DFT results

r²SCAN+rVV10 predicts that a surface In atom (bonded to 4 O, and to Cl of the adsorbate; 1.6 Å below the adsorbate-free surface's top heavy atom) beside reacted HfCl4 (split into Cl3Hf (on In and O) and Cl (on In)) on hydroxylated bixbyite In2O3(111) substrate with 3.4 × 10¹⁴ bridging OH groups/cm² (coverage 0.56 × 10¹⁴ cm⁻²) (remark: other products may be lower) has a shortest In-O bond distance of 2.10 angstrom, a longest In–O bond length of 2.31 angstrom and a r(In_surf–Cl_ads) of 2.44 angstrom.

rev-vdW-DF2 predicts that the reaction HCOOH* → CHOH* + O* on Ir(211) precovered with 1.6 hfac per nm² (1.82 nm² cell, hfac: hexafluoroacetylacetonate) (remark: this method missed its lab check on clean surfaces' barriers) has a reaction barrier measured from the adsorbed reactant of 0.98 eV and a reverse activation barrier from the separately adsorbed products of 1.09 eV.

TASK predicts that an O vacancy with added H and F near the interface of amorphous Al2O3 on amorphous SiO2 (within non-crystalline Al2O3, 1.2 Å from interface no. 1) (remark: one site in one model; includes a wider rearrangement of the stack; the same calculation in HSE06 missed its lab check) has a Fermi level above the amorphous Al2O3 VBM at which charge states +2 and 0 have equal formation energy of 1.43 eV.

r²SCAN + defect scattering theory gives interstitial N next to a vacancy of Re in Al6Re in Cmcm (remark: not checked against measurements; only the initial slope, as a whole at.% may add far less; another form has nearly the same energy) a Δρ_0,avg/c in the dilute limit of 145 μΩ cm per at.%, a Δρ_0,a/c in the dilute limit of 235 μΩ cm per at.%, a specific residual resistivity along the b axis (dilute limit) of 99.8 μΩ cm per at.% and a residual resistivity increase per at.% of defects along [001], dilute limit of 101 μΩ cm per at.%.

PBEsol gives P on the Al site at the coincidence interface between IrAl(110) and Ta-terminated TaN(0001) in the WC structure (one impurity atom per 1.14 nm², near-coincidence match of 9:16 surface cells, in-plane rotation 5.9°, misfit accommodated by straining TaN -0.4% and -4.2%) (remark: the same calculation in r2SCAN missed its lab check; an idealized interface, with no sites tried inside the TaN; the conductor would break within itself first) a Rice-Wang ΔW_sep per solute, solute retained on the cleaved TaN surface (< 0 embrittling) of 0.26 eV.

r²SCAN gives layered hexagonal (held flat) GaN with Be on 12.5% of the cation sites and Hf on 12.5% of the cation sites (stress-free, one quasi-random Ga36Be6Hf6N48 cell) (remark: the same calculation in HSE06 missed its lab check) a calculated band gap (counting any defect levels) of 1.58 eV.

HSE06 on r²SCAN geometries gives an O atom (bonded to 1 In and 2 Ga; 2.68 Å from the defect) at an O vacancy (charge +2; the missing O was bonded to 1 In and 2 Ga; nearest metals In at 2.0 Å, Ga at 2.3 Å, Ga at 2.5 Å, Ga at 3.5 Å and Ga at 3.7 Å) in amorphous In-Ga-Zn-O (In:Ga:Zn = 2:3:1) (remark: such values missed their lab check; a learned potential made the glass; includes a lasting rearrangement of the glass) a ¹⁷O quadrupole coupling constant (C_Q) of 3.82 MHz.

r²SCAN-D4/SMD//B3LYP-D4 predicts that aqueous-phase scission of the silicon–germanium bond in SiH2(GeH3)-GeH3 (a molecular model for SiGe) by the HF2⁻ ion (associative attack at 1 molar etchant, with 2 more water molecules included explicitly) (remark: this method missed its lab check; ωB97M-V's barriers for Ge and SiGe are far above those from measured etch rates) has a Gibbs free energy barrier at 25 °C (largest rise from the reactants or any preceding minimum) of 81.6 kJ/mol and a decadic logarithm of the Eyring–Polanyi rate per bond in s⁻¹ at 25 °C with etchant at 1 mol dm⁻³ of -1.5.

r²SCAN+rVV10 gives the etch step (*N)2(*NH)Si(OCH3) + HCl(g) → (*N)2(*NH)SiCl + CH3OH(g) (HCl replacing OCH3) on β-Si3N4(0001) with surface group densities of 6.0 nm⁻² for NH2 and 6.0 nm⁻² for NH (1.50 nm² surface cell) (remark: a proton is already shared or passed in the adsorbed state; the saddle may be that of another motion) a change in zero-point energy from the adsorbed reactant to the transition state of -0.04 eV.

PBEsol on HSE06 geometries predicts that Mn on Ga's site next to interstitial F in wurtzite GaN in P63mc (charge 0, spin 3/2, about Cs symmetry, nucleus: Ga with 4 N at 1.93 to 1.94 Å, 3.26 Å from the atom with the most spin, mean of 2 alike) has a ⁶⁹Ga quadrupolar coupling constant C_Q of 4.06 MHz and a Voronoi spin population of the atom of 0.011 electrons.

r²SCAN predicts that Cu_Zn at the Se core of the 30° Shockley partial dislocation in ZnSe in F-43m, cubic (Burgers vector 1/6⟨112⟩, line direction ⟨110⟩, glide plane (111), lowest-energy core found, one defect per 16.0 Å of line) (remark: this method missed its lab check in Si; only the best place tried, as it's hardly bound or is repelled; the core shifts or is rebuilt, so it depends on the defects' spacing; includes the potential of a charged line, which depends on the cell) has a defect–dislocation interaction energy at E_F = E_g/2 above the VBM, attraction counted as positive, charge +1 at the core and -1 in bulk of -0.13 eV.

PBEsol on r²SCAN geometries predicts that an Sn atom inserted into amorphous TiO2 (Fermi level at the middle of the band gap) (remark: not checked against measurements; a learned potential made the glass) has a lowest-energy charge state of 4 e.

LAK on r²SCAN geometries predicts that cerium-doped β-Ga2O3 (C2/m) at a doping level of 6.3×10²⁰ cm⁻³ (1.67% of the gallium sites) (periodically repeated neutral dopants, site with 6 O neighbors, r2SCAN lattice constants of the pristine host, no SOC) (remark: not checked against measurements; dopant states pin the Fermi level, so the carrier count is an estimate) has a band velocity relative to the undoped band's (corrected for the array's band folding, conduction band, at the level that 0.5 electrons per dopant would reach) of 0.98, a spectral weight kept by the unfolded band (conduction band, at the level that 0.5 electrons per dopant would reach) of 95 %, a share of the band on Ce (conduction band, at the level that 0.5 electrons per dopant would reach) of 0.8 % and a share of the band on the replaced atom before doping (conduction band, at the level that 0.5 electrons per dopant would reach) of 0.9 %.

RPBE//rev-vdW-DF2 predicts that the surface reaction B2_ads → 2 B_ads at the Co/Si-terminated (100) surface of CoSi (remark: the surface itself rearranges; the saddle has no imaginary mode on a rigid slab; the top lies below the separated reactants or products) has a reaction barrier measured from the adsorbed reactant of 1.66 eV.

finite-field PBEsol gives those unreacted O-H bonds that were held in place (3 per cell) around the step O-H* + O-Hf(OMe)3* → (O)2Hf(OMe)2* + MeOH (earlier: Hf(OMe)4 monomer binds at O-H and loses OMe as MeOH) on amorphous SiO2 slab bearing 4.1 OH per square nanometer of surface (cell area 1.5 nm²) (remark: not checked against measurements; one small patch, and a learned potential made the glass; the product may have lower forms; each bond is taken as a local mode) a ΣI_IR of their stretches (after the step, E ∥ surface normal) of 317 km/mol.

PBEsol on rescaled r²SCAN geometries gives an extra N atom in amorphous Ru80P20 (mean over cells, without zero-point energy) (remark: not checked against measurements; a learned potential made the glass) a solution energy E_s per dissolved atom at the energetically preferred site, from N2 gas of 0.14 eV.

B3LYP-D4/C-PCM gives Ge–Ge oxidation by H2O2(aq) in the Ge(OH)F2-GeH3 cluster model of Ge (with 3 extra water molecules treated explicitly, 1 mol L⁻¹ etchant, oxidation via a multistep mechanism) (remark: this method missed its lab check; B3LYP-D4 and ωB97M-V disagree, so the saddle may be misplaced; a lower path may exist; ωB97M-V's barriers for Ge and SiGe are far above those from measured etch rates) a free energy rise between the two structures that determine the ωB97M-V barrier (25 °C) of 73.9 kJ/mol.

r²SCAN+rVV10 gives an O vacancy near the interface of amorphous Al2O3 on monolayer WSe2 (3.2 Å into the amorphous Al2O3 from interface 1, total charge +1, reaction: H in the O vacancy → the vacancy + H on a nearby anion) (remark: one path at one site in one model; an end point may not be fully relaxed; may include a change elsewhere in the stack; a higher saddle may be missing; not checked against measurements) a forward barrier height of 2.96 eV and an E_TS − E_FS of 0.61 eV.

r²SCAN ΔSCF on r²SCAN+rVV10 geometries predicts that a Hf atom (bonded to 3 N and 5 C) of intact adsorbed HfCp(NMe2)3 on pristine GaAs(110) (coverage 0.74 × 10¹⁴ cm⁻²) (remark: its lab check passed, but had no case like this; its calibration, in a metal, may not carry over; less sure for a transition metal in a compound) has an E_B(Hf 4f7/2) (adsorbate-free surface E_vac = 0, calibrated to one experimental line) of 21.07 eV.

RPBE ΔSCF on r²SCAN+rVV10 geometries gives a Cl atom (bonded to 3 W of the surface; one of 2 alike) of the adsorbed product of the step TiCl3* → TiCl2* + Cl* (earlier: TiCl4 dissociates at its bond to Cl) on clean W(110) (coverage 0.88 × 10¹⁴ cm⁻²) (remark: not checked against measurements; the product may have lower forms) a Cl 2p3/2 BE shift (after adding the work function of the surface without adsorbates, reference: Cl attached to Ti in TiCl4 vapor) of -1.69 eV.

PBEsol on HSE06 geometries gives Ga on Al's site next to interstitial Cu in alpha-Al2O3 in R-3c (charge +3, spin 1, about C1 symmetry) an integrated spin density summed over all Al sites of 0.01 electrons, an integrated spin density summed over all Cu sites of 0.87 electrons, an integrated spin density summed over all Ga sites of 0.00 electrons and an integrated spin density summed over all O sites of 1.12 electrons.

rev-vdW-DF2//r²SCAN+rVV10 gives the removal of one surface atom as SiS(g) on 4H-SiC(11-20), clean before adsorbing 14.9 S nm⁻² (1.07 nm² surface cell) (remark: not checked against measurements; a rebuilt layer, which a real surface needn't reach; an upper bound) a removal energy of the most easily removed site found, with surface species providing any ligands of 4.24 eV.

LAK on r²SCAN geometries predicts that an O atom (bonded to 4 Zn; 3.72 Å from the defect) (the higher in coupling of 2 such) at an O vacancy (charge +2; the missing O was bonded to 2 Ga and 1 Zn; nearest metals Ga at 2.1 Å, Zn at 2.6 Å, Zn at 3.0 Å, Ga at 3.3 Å and Zn at 3.4 Å) in a-Ga-Zn-O (cation ratio Ga:Zn = 1:5) (remark: such values missed their lab check; a learned potential made the glass; the sign means little, as η is near 1) has a ¹⁷O quadrupole coupling constant (C_Q) of -2.44 MHz.

ωB97M-V/SMD//B3LYP-D4 with 12 explicit outer waters predicts that the aqueous [Fe(C6H15NO3)(H2O)5]³⁺ ion (octahedral, sextet, ligand bound by 1 alcohol O, protonated at alcohol O ×2 and amine N; ligand, in any protonation state: triethanolamine) has a sum of IAO charges on the outer-shell water molecules of 0.56 e.